Simulation summary

## KV2O4(IO3)3 in Ima2
LAK results
energy of formation: -1.33 eV per atom

## K3SbS4 in Cmc21
HSE06 results
energy of formation: -0.99 eV per atom

## AlB2-type UB2
AM05 results
energy of formation: -0.61 eV per atom
experiment: formation enthalpy = -164.43 kJ/mol (298 K)

## fluorite-type CoSi2
PBE0 results
energy of formation: -0.27 eV per atom
experiment: formation enthalpy = -24.6 kcal/mol, or -0.356 eV/atom (298 K)

## K2Si2O5 in Cc
SCAN results
energy of formation: -2.76 eV per atom
experiment: formation enthalpy = -2508.7 kJ/mol, or -2.889 eV/atom (monoclinic, 298 K)

## orthorhombic Al2W3O12
B3LYP results
energy of formation: -2.69 eV per atom

## RbAg2SbS4 in P3221
r2SCAN0 results
energy of formation: -0.56 eV per atom

## Heusler Fe2MnSi
LDA results
energy of formation: -0.33 eV per atom

## LaPd2As2 in I4/mmm
r2SCAN results
energy of formation: -1.00 eV per atom

## cubic NaClO3
revPBE+D3 results
energy of formation: -0.69 eV per atom
experiment: formation enthalpy = -365.8 kJ/mol (cubic)

## Sr2Bi2O5 in Pnma
r2SCANh results
energy of formation: -2.11 eV per atom

## Rb3Ti3O(PO4)3(P2O7) in Pca21
r2SCAN+D4 results
energy of formation: -2.79 eV per atom

## beta-AgI
r2SCAN+rVV10 results
energy of formation: -0.25 eV per atom
experiment: formation enthalpy = -61.8 kJ/mol (iodargyrite, 298 K)

## L12 TaRh3 in Pm-3m
HSE06 results
energy of formation: -0.81 eV per atom

## 1T-ZrS2
HSE06 results
energy of formation: -1.75 eV per atom
experiment: formation enthalpy = -135.3 kcal/mol (298 K)

## BaGd2ZnO5 in Pnma
B3LYP results
energy of formation: -3.06 eV per atom